Simulation summary

Ba2Au2HgH6 [C2/m] was studied in r²SCAN, where its hole effective mass at 14° from the normal to the bc plane equals 0.40 mₑ, its effective mass of holes at 14° to the c-axis equals 0.66 mₑ and its b-axis hole effective mass equals 2.6 mₑ. Within r²SCAN, cubic copper nickel telluride (CuNi₂Te₄) [Fd3̄m] is found to have a n(Te 5p) per atom summed over filled states of 4.3 and an occupied Te 5p band center relative to the Fermi level of -3.68 eV. Within r²SCAN+rVV10, Y4Sb2PSe [P2/m] is found to have a minimum Y–P interatomic distance of 2.86 angstrom, a minimum Y–Se interatomic distance of 2.94 angstrom and a minimum Y–Sb interatomic distance of 3.00 angstrom. Within r²SCAN+rVV10, orthorhombic gallium tin telluride (GaSn₄Te₅) [Immm] is found to have a volume of 30.3 Å3/atom. Sc2GeSi [P21/m] was studied in r²SCAN, where its product of resistivity and electron mean free path along the least favourable axis equals 55.6 ×10⁻¹⁶ Ω m². Within r²SCAN, orthorhombic Ti-Ir-Cu compound Ti₆Ir₅Cu [Cmmm] is found to have a 11 component of the elastic stiffness tensor in Voigt notation of 313 GPa, a 12 component of the elastic stiffness tensor in Voigt notation of 160 GPa, a 13 component of the elastic stiffness tensor in Voigt notation of 195 GPa, a 22 component of the elastic stiffness tensor in Voigt notation of 315 GPa, a 23 component of the elastic stiffness tensor in Voigt notation of 198 GPa and a 33 component of the elastic stiffness tensor in Voigt notation of 292 GPa. rhombohedral C₈H₂₄F₆N₂Tc [R3̄] was studied in HSE06, where its theoretical band-gap energy equals 4.55 eV. Within r²SCAN, rhombohedral strontium magnesium gold germanide (SrMg₂Au₂Ge₂) [R3̄m] is found to have a strontium 4d density of states at the Fermi energy per eV per strontium atom of 0.45, a gold 5d density of states at the Fermi energy per eV per gold atom of 0.072, a germanium 4s density of states at the Fermi energy per eV per germanium atom of 0.019 and a germanium 4p density of states at the Fermi energy per eV per germanium atom of 0.41. Within r²SCAN, rhombohedral Mo₆SbS₈ [R3̄] is found to have a density of states at the Fermi energy of 0.46 per eV per atom. Within r²SCAN, monoclinic Li₂V(AsO₄)(CO₃) [P2₁/m] is found to have an average Bader charge of Li of 0.93 e, an average Bader charge of V of 1.96 e, an average Bader charge of C of 2.35 e, an average Bader charge of As of 2.85 e and an average Bader charge of O of -1.29 e. monoclinic lanthanum zinc carbide (La₆Zn₂C) [P2₁/c] was studied in r²SCAN, where its volume equals 30.0 Å3/atom. Within r²SCAN+U, Na2CaUO4 [P2/m] is found to have a CBM effective mass of 4.60 mₑ. cubic praseodymium indium oxide (Pr₃InO) [Pm3̄m] was studied in r²SCAN, where its unscreened Drude plasma frequency ħω_p equals 3.98 eV, its lowest volume plasmon energy Ep equals 8.02 eV, its −ε′/ε″ (633 nm) equals 0.00, its solar absorptance at zero transmittance equals 44 %, its daylight transmission at 10 nm thickness equals 21 % and its avg. Im ε_inter for λ from 800 to 2500 nm equals 21. monoclinic In-Ga-Sn compound In₅Ga₂Sn₅ [C2/m] was studied in r²SCAN, where its n(Ga 4p) per atom summed over filled states equals 1.8, its occupied Ga 4p band center relative to the Fermi level equals -3.70 eV, its n(Sn 5s) per atom summed over filled states equals 1.6, its occupied Sn 5s band center relative to the Fermi level equals -6.51 eV, its n(Sn 5p) per atom summed over filled states equals 2.3 and its occupied Sn 5p band center relative to the Fermi level equals -3.11 eV. Within r²SCAN, tetragonal Zr-Zn compound Zr₄Zn [I4/m] is found to have a 11 component of the elastic stiffness tensor in Voigt notation of 137 GPa, a 12 component of the elastic stiffness tensor in Voigt notation of 68.2 GPa, a 13 component of the elastic stiffness tensor in Voigt notation of 73.5 GPa, a 33 component of the elastic stiffness tensor in Voigt notation of 120 GPa, a 44 component of the elastic stiffness tensor in Voigt notation of 46.2 GPa and a 66 component of the elastic stiffness tensor in Voigt notation of 41.6 GPa. monoclinic yttrium indium selenide (Y₆InSe₃) [P2₁/m] was studied in r²SCAN+rVV10, where its E_form equals -1.31 eV atom⁻¹.